{"compound": "Nb2Hf2C3As2", "space_group": "No. 166", "method": "DFT (r2SCAN)", "bulk modulus [GPa]": 197}
{"compound": "SnAs2O6", "space_group": "No. 162", "method": "hybrid DFT (HSE06)", "complexity factor of the electrons in HSE06": 1, "electron mass in HSE06, in the lightest direction [mₑ]": 0.32, "electron mass in HSE06, in the heaviest direction [mₑ]": 0.37, "least vertical distance from the electrons' band to the next, near its edge, in HSE06 [eV]": 2.15, "assured complexity factor of the electrons in HSE06": 1, "assured density-of-states mass of the electrons in HSE06 [mₑ]": 0.34}
{"compound": "hafnium zinc nitride (Hf3Zn3N)", "space_group": "No. 227", "system": "(311) facet", "method": "r2SCAN+rVV10", "surface energy [J/m2]": 2.33}
{"compound": "magnesium hafnium zirconium oxide (Mg2Hf3Zr2O12)", "space_group": "No. 2", "method": "DFT (r2SCAN)", "remark": "without LO-TO splitting", "top optical phonon [cm-1]": 762}
{"compound": "cesium gallium rhenium nitride (Cs2GaReN4)", "space_group": "No. 82", "system": "(213) facet", "method": "r2SCAN+rVV10", "remark": "perhaps lowered by a distortion", "surface energy [J/m2]": 0.82}
{"compound": "Ru-Pt-Ga compound RuPtGa3", "space_group": "No. 107", "method": "DFT (r2SCAN)", "shear modulus [GPa]": 58, "Young's modulus [GPa]": 156}
{"compound": "thallium chromium oxide (Tl2Cr3O12)", "space_group": "No. 148", "method": "r2SCAN+U", "shear modulus [GPa]": 11, "Young's modulus [GPa]": 28}
{"compound": "calcium palladium silicide (CaPd2Si2)", "space_group": "No. 139", "method": "DFT (r2SCAN)", "net moment [μB/atom]": 0.00}
{"compound": "cobalt nickel phosphide (Co2Ni3P3)", "space_group": "No. 139", "method": "DFT (r2SCAN)", "density [g/cm³]": 6.51, "energy above competing phases [meV/atom]": 22, "cohesive energy [eV/atom]": 4.69, "states at Fermi level [per eV per atom]": 0.52}
{"compound": "Ru-Ga-Al compound RuGaAl", "space_group": "No. 43", "system": "(010) facet", "method": "DFT (r2SCAN)", "work function [eV]": 4.49}
{"compound": "Pt-Au-Al compound Pt2AuAl", "space_group": "No. 127", "system": "(201) facet", "method": "DFT (r2SCAN)", "surface energy [J/m2]": 1.48}
{"compound": "In3SbS6", "space_group": "P21/m", "system": "(101) surface", "method": "DFT (r2SCAN)", "surface energy [J/m2]": 0.16}